Crystal & Symmetry & Case & Functional & Result & measured \\
\hline
zinc-blende AlP & F-43m & -3% biaxial strain in the (110) plane & GW (G₀W₀@PBE) & calculated bandgap energy 1.87 eV & unstrained AlP (zincblende, F-43m): band gap = 2.43 eV (300 K, indirect) \\
InGa3Al2N6 & Cm & -2% uniaxial strain along [100] & GGA-PBEsol & electron effective mass 0.20 m_e & - \\